Computed values

| formula | symmetry | theory | result |
|---|---|---|---|
| triclinic Tl2Ba5Mn5(SO4)12 | P1 | r²SCAN+U | formation energy from the elements -2.05 eV per atom |
| monoclinic TlLu7Ge4O20 | Pc | DFT-r2SCAN | shear modulus 52 GPa; elastic modulus 131 GPa |